crystal & space group & system & experiment & theory & remark & enthalpy of formation [eV per atom] \\
\hline
ordered W0.5Mo0.5Si2 & C2/m, monoclinic & - & - & PET-OMAD-S (machine-learned potential) & - & -0.52 \\
Mg2CdZnO4 & P3m1 & - & - & LDA & - & -2.15 \\
CaF2-type nickel disilicide & - & - & formation enthalpy = -94.2 kJ/mol, or -0.325 eV/atom (298 K) & PBEsol & - & -0.45 \\
ordered In0.4Ga0.4Al0.2P & R3m, rhombohedral & - & - & PBEsol & - & -0.32 \\
Mo3S4Te2 & Cm & sheet, 1 layer & - & PBE+D3(BJ) & - & -0.62 \\
Sc2Ge2Te5 & P-3m1, trigonal & - & - & LDA & doubtful: it includes the strain energy of another functional's geometry & -0.67 \\
ordered Cd0.5Hg0.5S0.5Se0.5 & R3m, rhombohedral & - & - & PET-OMat-S (machine-learned potential) & - & -0.40 \\
Hf2ZrTa3N6 & P-62m, hexagonal & - & - & PBE & - & -1.34 \\
Ga3AsSb2 & I-4m2, tetragonal & - & - & PET-OMat-S+D3(BJ) (machine-learned potential) & - & -0.13 \\
zinc metasilicate ilmenite & - & - & ZnSiO3 (phase not stated): formation enthalpy = -1232 kJ/mol (298 K) & SCAN & doubtful: it includes the strain energy of another functional's geometry & -2.43 \\
Li3AlGa2O6 & C2/m, monoclinic & - & - & PBE+D3(BJ) & doubtful: it includes the strain energy of another functional's geometry & -2.12 \\
tungsten monophosphide & I41md, tetragonal & - & - & WC & doubtful: it includes the strain energy of another functional's geometry & -0.44 \\
TaWMo2S8 & P3m1, trigonal & - & - & r2SCAN+D3(BJ) & - & -1.07 \\
Ti2CO & R-3m & - & - & RPBE & doubtful: it includes the strain energy of another functional's geometry & -1.74 \\
CuAlTi2O6 & R3, rhombohedral & - & - & LDA & - & -2.96 \\
α-calcium dihydride & - & - & formation enthalpy = -186.2 kJ/mol, or -0.6433 eV/atom (298 K) & r2SCAN & - & -0.67 \\